Simulation summary

Sc₅In₂N₇ (No. 71) (Immm configuration, 43% heteroatomic pairs) was studied in PET-MAD-S 1.6 (machine-learned potential), where its E_rel (reference: Immm ordering, 48% unlike pairs) equals 2.144 meV atom⁻¹.